C$_{15}$H$_{13}$Br$_2$MnN$_3$ (P-1, No. 2) | r²SCAN+rVV10 | V$_{zz}$ at the Mn nucleus 1.56 ×10²¹ V/m² | quadrupole asymmetry parameter for manganese 0.70 | modulus of the manganese nuclear quadrupole coupling e²Qq/h 12.4 MHz | position of the highest-frequency peak in the manganese NQR spectrum 3.46 MHz
HfMnAl$_2$ (P4/mmm, No. 123) | r²SCAN | modulus of the manganese nuclear quadrupole coupling e²Qq/h 50.8 MHz | position of the highest-frequency peak in the manganese NQR spectrum 15.2 MHz | V$_{zz}$ at the Al nucleus 2.17 ×10²¹ V/m² | quadrupole asymmetry parameter for aluminum 0.64 | modulus of the aluminum nuclear quadrupole coupling e²Qq/h 7.70 MHz | position of the highest-frequency peak in the aluminum NQR spectrum 2.16 MHz
Au2TiIn (Fm-3m) | r²SCAN | average Bader charge of Au -1.06 e | average Bader charge of Ti 1.49 e | average Bader charge of In 0.64 e
C$_6$H$_{16}$Cl$_6$HfN$_2$S$_2$ (P2$_1$/c, No. 14) | r²SCAN+rVV10 shifted to the HSE06 gap | long-wavelength refractive index 1.76 | high-frequency dielectric constant 3.08 | index of refraction n for 589 nm light 1.79 | birefringence in the long-wavelength limit 0.160 | optical birefringence at 589 nm 0.178 | Abbe's number 30
NiTe4O12 (P1) | r²SCAN+U | Ni magnetic moment 1.67 Bohr magnetons
Cu$_2$CdGeTeS$_3$ (Cm, No. 8) | HSE | calculated electronic band gap 1.2 eV
Sn$_3$As$_2$Te$_6$ (R-3m, No. 166) | r²SCAN+rVV10 | heat of formation -0.1 eV atom⁻¹
LaMg5 (Cmmm) | r²SCAN | V/N 26 Å³ per atom